Crystal & Symmetry & Method & Result \\
\hline
Sc6GeTe2Se3 & C2/m & r²SCAN & 3d-projected local density of states at the Fermi level per eV per scandium atom 0.87; 4s-projected local density of states at the Fermi level per eV per germanium atom 0.003; 4p-projected local density of states at the Fermi level per eV per germanium atom 0.057; 5s-projected local density of states at the Fermi level per eV per tellurium atom 0.003; 5p-projected local density of states at the Fermi level per eV per tellurium atom 0.067; 4p-projected local density of states at the Fermi level per eV per selenium atom 0.046 \\
monoclinic CuTlSbSe$_{3}$ & P2$_{1}$/m, No. 11 & r2SCAN+rVV10 & DOS at the Fermi level (SOC included) 0.40 per eV per atom \\
Sc2AsS & R-3m & r²SCAN & C11 179 GPa; C12 48.0 GPa; C13 61.7 GPa; C33 163 GPa; C44 80.0 GPa; C14 18.7 GPa \\
rhombohedral EuCeN$_{2}$ & R$\bar{3}$m, No. 166 & r²SCAN & DOS at the Fermi level 0.76 per eV per atom \\
tetragonal Al$_{2}$Pt$_{5}$Mg & I4/mmm, No. 139 & r²SCAN & bulk modulus 197 GPa \\
monoclinic BiCa$_{2}$NaCl$_{8}$ & P2/m, No. 10 & HSE06 & calculated energy band gap 4.64 eV \\
rhombohedral BiPd$_{8}$Sr$_{3}$ & R3m, No. 160 & r²SCAN & worst-axis ρ$_{0λ}$ 40.2 ×10⁻¹⁶ Ω m² \\
tetragonal SnTiRu$_{2}$ & P4/mmm, No. 123 & r²SCAN & solar absorptance of an opaque sample 46 %; visible transmittance T$_{vis}$ at a film thickness of 10 nm 15 %; width of the energy range where the principal components of Re ε differ in sign 0.00 eV; absorptive part ε$_{2}$ of the interband dielectric function averaged from 800 to 2500 nm 24 \\